Cd5ZnO6 (P-3m1, No. 164) by LDA -> calculated HOMO-LUMO gap 0.000 eV